Computed values

compound & space group & case & lab value & theory & remark & result \\
\hline
Ni$_2$Cu$_3$ intermetallic & Immm & (001) surface plane, 19.0 Å thick film & - & GGA-PBEsol & doubtful & net moment 0.13 μB per atom \\
B$_2$TaNbO$_8$ & I$\bar{4}$m2 & - & - & GGA-PBE & - & bulk modulus 262 GPa \\
KO$_3$Br (11$\bar{2}$0) surface & R3m & 11.8 Å thick film & - & PBEsol+D3 & - & electron affinity 2.41 eV \\
Li$_2$Ga$_2$SiGe & P$\bar{4}$m2 & Ga$_{\mathrm{Si}}^{×}$ defect, 24-atom host supercell, chemical potentials taken from the elemental phases & - & MACE-MPA-0 (machine-learned potential) & - & defect formation energy -0.30 eV \\
MgGeN$_2$ (11$\bar{2}$0) surface & P3m1 & 6.5 Å thick film & - & GGA-PBE & - & mean distance to the nearest neighbour 1.871 Å; distance between the film's outermost nuclei 5.282 Å; shortest distance between two atoms 1.757 Å \\
Ga$_2$Al$_2$PAs$_3$ & P1 & As$_{\mathrm{P}}^{×}$ defect, supercell of 32 atoms & - & GGA-PBEsol & - & computed widest gap near the Fermi level 1.000 eV; computed gap between filled and empty levels 1.000 eV \\
wurtzite MgTe (11$\bar{2}$0) surface & - & 11.4 Å thick film & bulk MgTe (β, wurtzite, P63mc): band gap 3.49 eV (direct) & HSE06@PBE & - & computed band gap 3.44 eV \\
Th$_3$Rh$_3$AlGa$_2$ intermetallic & Amm2 & - & - & PET-MAD-S 1.6 (machine-learned potential) & - & volume 20.4 Å³ per atom \\
Sc4InN5 & I4/mmm & - & - & PET-OMat-S+D3(BJ) (machine-learned potential) & without LO-TO splitting & top optical phonon 633 cm⁻¹ \\
tungsten chromium selenide WCrSe$_4$ & P$\bar{6}$m2 & V$_{\mathrm{Cr}}^{×}$ defect, supercell of 24 atoms & - & rev-vdW-DF2 & doubtful: the moment doesn't fit the electron count, so bands are partly filled on this k-mesh & net spin moment of the cell 2.941 μB; largest spin moment on one atom 1.062 μB \\
zinc blende Si$_{0.5}$Ge$_{0.5}$ (110) surface & - & H-passivated thin film, t = 7.9 Å & - & HSE06 hybrid DFT & - & ionization potential 4.99 eV \\
ordered Si$_{2.5}$Ge$_{0.5}$N$_4$ & Pm & - & - & GGA-PBEsol & - & energy of mixing from Si3N4 and Ge3N4 in the P63/m structure 9.629 meV/atom \\
La2PdPt3Ga3Al3 & P3m1 & - & - & revTPSS & - & computed band gap 0.00 eV \\
Ge$_4$SSe$_2$Te & Pm & Sb$_{\mathrm{Se}}$ defect (site 1 of 2), site fraction 1/8 & - & PET-MAD-S 1.6 (machine-learned potential) & doubtful: it includes the strain energy of another functional's geometry & substitution energy 1.35 eV \\
hafnium titanium carbide Hf$_2$TiC$_3$ & Cmmm & (010) surface plane, 20.3 Å thick film & - & r2SCAN meta-GGA & - & surface energy 1.84 J/m² \\
copper antimonide Cu$_2$Sb & P4/nmm & (001) surface plane, 18.5 Å thick film & - & DFT-LDA & doubtful: it includes the strain energy of another functional's geometry & surface energy 0.75 J/m² \\